DFT-HSE06 run on Nb5CoRu5Pt (Imm2) finished: near-Fermi-level density of states (DOS, window half-width ≈ 0.4 eV) = 0.503 states/eV per atom
WC run on RbCrSe2 (R-3m) finished: magnetization M = 0.8 μB/atom